DFT results

HfCr2 (Fd-3m), (100) surface, ending in half a plane of Cr over Hf; r²SCAN; surface energy: 2.32 J/m²
(001)-oriented Au2BaSbAs surface (P2_1/m, monoclinic), half a layer of Au termination above Sb; r2SCAN+rVV10; tensile surface stress averaged over directions: 0.3 N/m